Calculated properties

We ran HSE on C on O's site next to W on Hf's site in HfZrO4 in Pc (polar orthorhombic phase, Hf and Zr in alternate (001) planes, charge +1, spin 1/2, on the O site with 2 Hf and 1 Zr at a mean 2.11 Å, about C1 symmetry, nucleus: W with 1 C at 1.85 Å and 6 O at 1.99 to 2.28 Å, part of the defect, 1.85 Å from the atom with the most spin) (remark: transition-metal guests' couplings missed their lab check; this charge is never the stable one; the orbital term is left out, and may be large; the isotropic part lacks core polarization; in a test radical the isotropic part was over 25% off the all-electron value) and found that its axial ¹⁸³W hyperfine coupling b (A∥ = a + 2b) is -9.18 MHz.